monoclinic ZrO₂ [P2₁/c], point defect Ir_Zr, total magnetic moment 1 μB for q = 0 and 0 μB for q = -1 | r2SCAN + one-dimensional multiphonon theory with HSE06 coupling (remark: other routes probably dominate; such values missed their lab check badly, and real capture can be far faster) | electron trapping cross-section at 300 K, direct multiphonon mechanism, trap charge 0 before capture 5.9e-21 cm²
V_N defect in the interface region of SiO₂ on GaN(11̄00), 0.5 Å deep in GaN from interface 1, site coordinated by 3 Ga and 1 Si | HSE06 (remark: one site in one model; includes a wider rearrangement of the stack; the carrier is trapped on other atoms nearby; this method missed its lab check; includes rebonding) | ε_vert(-1→0) − E_VBM(GaN) 1.26 eV | relaxation energy after the vertical transition from charge -1 to 0 1.73 eV | offset ΔQ of the potential energy minima in the configuration coordinate diagram, 0/-1 18.1 amu^½ Å
4H-SiC [P63mc], Mg on Si's site next to interstitial O, 4H polytype, charge -2, on the Si site with 4 C at 1.88 to 1.89 Å and the C site with 4 Si at 1.88 to 1.90 Å | r2SCAN | C Bader charge (one atom, 1.6 Å from the defect center) -1.46 e | mean QTAIM charge q(C) of 2 atoms 2.3 Å from the centre of the defect -2.74 e | Si Bader charge (one atom, 2.5 Å from the defect center) 2.86 e | mean QTAIM charge q(Si) of 3 atoms 2.8 Å from the centre of the defect 2.75 e | C Bader charge (one atom, 2.8 Å from the defect center) -2.76 e | Si Bader charge (one atom, 2.9 Å from the defect center) 2.74 e
a-In-Zn-O (In:Zn = 1:1) containing an O_i defect, at a site where it rests at charge 0 as a peroxide ion, with O bonded to Zn at 1.99 Å, In at 2.13 Å, Zn at 2.46 Å, and O bonded to Zn at 1.94 Å, In at 2.42 Å | DD-PBE0 (remark: a learned potential made the glass; not checked against measurements, and a related check on crystals missed; a single hole may be bound too weakly; one site in one model; a lower form of another sort isn't counted) | (0/−) acceptor level below the conduction band 0.73 eV | (0/−) acceptor level above the valence band 1.82 eV
wurtzite CdSe, point defect Nb_Cd, μ_i = μ_i(pure element) for every species | r2SCAN+rVV10 with HSE06 band edges (remark: not checked against measurements) | formation energy with the Fermi level at midgap 0.78 eV | most stable charge state with the Fermi level at midgap 1 e
α-cristobalite SiO2(101) with 4.9 single silanols per nm², band of the O-H stretch of weakly hydrogen-bonded OH bonded to Si (the higher in wavenumber of 2 such; 2 modes per cell) at the reacting site before the step O-H* + SiMe3(NC4H8) → O-SiMe2(NC4H8)* + CH4, 1.6 nm² cell | PBEsol (remark: not checked against measurements) | out-of-plane IR intensity per cell 2.9 km/mol
isolated H₂ molecule on unsupported graphene with a V_10 pore (two fused hexagons removed) terminated by 8 H atoms, one per edge atom | RPBE-D3(0) on r2SCAN+rVV10 geometries (remark: r2SCAN+rVV10 missed its lab check on the few such cases measured) | E(physisorbed system) − E(clean surface) − E(free adsorbate) -0.086 eV
N_O near the a-Al₂O₃/a-InGaZnO₄ interface, site with 1 Al, 1 Ga and 1 In neighbors in amorphous InGaZnO₄, 0.6 Å away from interface 2 | HISS (remark: one site in one model; includes a wider rearrangement of the stack; not converged with the cell's size; an unsure charge correction; its depth differs with its charge; the same calculation in HSE06 missed its lab check) | defect level (+5/+1) above E_V of a-InGaZnO₄ 2.15 eV
bilayer of α-In2Se3-type In2S3 (fourfold side up) on α-In2Se3-type In2S3 (fourfold side down) midway between AbBcA BaCcB and AbBcA CbAaC stacking, with +4% biaxial strain applied, stacking notation starts at the bottom, capitals mark anions | rev-vdW-DF2 (remark: not checked against measurements) | stacking energy ΔE_stack relative to the AbBcA BaCcB registry 30.73 meV per unit cell | perpendicular distance between facing atomic planes of neighbouring layers 2.951 angstrom
single Co adatom on the Ru(0001) surface alloy with 25 at.% Ge in the outermost layer | r2SCAN+rVV10 (remark: not checked against measurements; the slab's magnetism may be an artefact; the added element's arrangement is assumed) | hopping diffusion barrier E_hop along the lowest-barrier direction 0.307 eV | E_a (exchange mechanism, adatom with surface atom) 1.029 eV
Mo(110) covered by half a monolayer of O in 3-fold hollow sites with (2×1) periodicity, band of the antisymmetric Mo-N stretch of NH2 bonded to two Mo (one mode per cell) at the reacting site after the step NH3 → NH2* + H* (NH3 dissociates at a bond to H), slab model with a cell area of 1.1 nm² | r2SCAN+rVV10 (remark: such values missed their lab check in r2SCAN+rVV10; the product may have lower forms) | harmonic vibrational frequency 368 1/cm | ω_harm (D in place of H) 346 1/cm
silyl-transfer reaction W(CH₃)₆ + SiH₄ → W(SiH₃)(CH₃)₅ + CH₄ in the gas phase | ωB97X-D3(BJ) | r(W–C) of the reacting bond in the first reactant 2.13 angstrom | Mayer bond order of the reacting W-C bond in the first reactant 1.09 | atomic charge of W in the first reactant from Hirshfeld population analysis 0.64 e | length of the reacting H–Si bond in the second reactant 1.48 angstrom | MBO(H–Si) for the reacting bond in the second reactant 0.96
gas-phase protolysis Pt(CH3O)(MeCp)(CH3)2 + CH3OH → Pt(CH3O)2(MeCp)(CH3) + CH4 | transition-state theory with Eckart tunneling on ωB97M-V//ωB97X-D3(BJ) (remark: this method missed its lab check on rates; part of the path wasn't followed, so the barrier may be higher) | log10(k_∞/k_coll) at 100 °C -28.2 | log10(k_∞/k_coll) at 200 °C -23.4 | log10(k_∞/k_coll) at 300 °C -20.2 | log10(k_∞/k_coll) at 400 °C -18.0
ordered Hf₀.₅Zr₀.₅O₂ [Pc], Mg_Hf-Ta_Hf, polar orthorhombic phase, Hf and Zr in alternate (001) planes, charge -1, atom: Ta with 7 O at 1.87 to 2.25 Å, part of the defect | r2SCAN | ground-state partial charge on tantalum from Bader analysis 2.91 e
a free-standing (100) film of 6 cation layers cut from α-PbO2-type (Pbcn) GeO2, indexed on a 4.3 × 5.3 × 4.8 Å cell, with 1 HF taken up on each face per 25 Å² cell | r2SCAN+rVV10 (remark: not checked against measurements) | cation interlayer distance d_1,2, counted from the surface and averaged over the two sides of the slab 2.141 angstrom | cation interlayer distance d_2,3, counted from the surface and averaged over the two sides of the slab 2.148 angstrom | cation interlayer distance d_3,4, counted from the surface and averaged over the two sides of the slab 2.155 angstrom
the gas-phase insertion TiCl4 + SiHCl → Ti(SiHCl2)Cl3 | CCSD(T)//ωB97X-D3(BJ) (remark: the same calculation in ωB97M-V missed its lab check on transition metals' reaction enthalpies) | 298 K reaction enthalpy -120.8 kJ mol⁻¹
O3≡Si• dangling bond near the SiO₂/Si(110) interface, 4.3 Å into the amorphous SiO2 from interface 2, total charge 0, reaction: Si-H + H′2 → Si-H′ + HH′ | r2SCAN + harmonic transition-state theory (remark: one path at one site in one model; only H's modes are counted; no tunnelling; the same calculation in HSE06 missed its lab check) | forward kinetic isotope effect, k_H/k_D, at 125 °C 1.8 | forward kinetic isotope effect, k_H/k_D, at 400 °C 1.9 | ratio of reverse rate constants for H and D, k_r(H)/k_r(D), at 125 °C 1.7 | ratio of reverse rate constants for H and D, k_r(H)/k_r(D), at 400 °C 1.9
InGaZnO₄ (space group R3m) with 1% H substitution on the O sublattice (4.9×10²⁰ cm⁻³), Ga and Zn in different layers, q = 0 dopant with periodic images, nearest neighbors 1 Ga and 3 Zn, r2SCAN lattice of the undoped host, no SOC | r2SCAN (remark: the same calculation in HSE06 missed its lab check) | theoretical electron-induced band gap change in the pristine host (jellium model, equal carrier density) -0.001 eV | shift of the absorption edge to higher energy in the dopant-free host with the same number of extra electrons in jellium 0.795 eV | optical effective mass of the undoped host with the same number of electrons added in a jellium background 0.354 m₀ | unscreened ω_p of the jellium-compensated pristine host at equal electron concentration 1.38 eV
indium gallium oxide (amorphous, 1 In per 2 Ga), O atom (bonded to 2 In and 2 Ga; to 1 In and 2 Ga without the defect; 3.98 Å from the defect) at an O vacancy with two H 3.5 and 4.1 Å away (charge 0; as two H on metals; the missing O was bonded to 1 In and 2 Ga; the metals nearest to the vacant site are Ga at 2.0 Å, In at 2.0 Å, Ga at 2.3 Å, In at 3.0 Å and In at 3.5 Å) | HSE06 on r2SCAN geometries (remark: such values missed their lab check; a learned potential made the glass) | oxygen-17 quadrupolar coupling C_Q 3.32 MHz
the aqueous reaction H2O + Ta(O)(OH)2(NHTa(O)(OH)2) → Ta(O)(OH)2(NH2) + Ta(O)(OH)3, undissociated molecules at 1 mol/L in pure water, no explicit solvent | LC-ωPBE-D3(BJ)/SMD//B3LYP-D4 (remark: checked against only a few measurements) | Gibbs free energy of reaction at 25 °C -49.5 kJ mol⁻¹
monoclinic indium gallium zinc oxide InGaZnO₄ [P2/m], N_O-N_O, Ga and Zn ordered in rows, charge +1, spin 1/2, on the O site with 2 Ga and 2 Zn at a mean 1.99 Å and the O site with 2 Ga and 2 Zn at a mean 1.99 Å, about C2h symmetry, nucleus: O with 2 Ga at 1.88 to 2.16 Å and 2 Zn at 1.97 to 1.99 Å, 3.32 Å from the atom with the most spin, mean of 4 alike | HSE06 | isotropic ¹⁷O hyperfine constant A_iso -2.84 MHz | A_dip(¹⁷O) (A∥ = A_iso + 2A_dip) -1.52 MHz | integrated spin magnetization in the atom's Voronoi volume 0.008 electrons | p-projected spin magnetization within the atom's PAW sphere 0.007 electrons
bare rutile SnO2(110), ordered monolayer of the phosphonic acid C11H25O3P (R-PO(OH)2 → RPO3H* + H*, R = undecyl, H* on a surface anion), 4.66 molecules per nm², 2 per cell | optB88-vdW on rev-vdW-DF2 geometries (remark: not checked against measurements; sensitive to the slab's thickness; not every molecule is bonded to the surface; a proton has passed between the heads, so the equation gives their average form) | monolayer formation energy per molecule from the uncoated substrate and the vapor (negative values favorable) -3.89 eV
GaN(0001) with a 3/4 ratio of F to top-layer Ga, after replacement of 3.8 N per nm² with 3 F per N, reaction N(surface) + 3/2 F2(g) → 3 F(surface) + 1/2 N2(g), in-plane supercell area: 1.05 nm2 | r2SCAN+rVV10 (remark: not checked against measurements; a rebuilt layer, which a real surface needn't reach; the polar slab has an unscreened field) | integral reaction energy at this coverage, averaged from zero coverage -10.40 eV
ZrO₂ (polar orthorhombic Pca2₁) doped with Al on 12.5% of the cation sublattice and charge-balanced by vacancies on 3.12% of O sites, (001) film, biaxial strain ε = +2%, one quasi-random cation arrangement in a Zr₂₈Al₄O₆₂ cell | r2SCAN+rVV10 (remark: the polar phase is strongly distorted; a more distorted form of the stress-free polar phase is lower) | density (ρ) 5.501 g cm⁻³ | effective polar phonon wavenumber 247 1/cm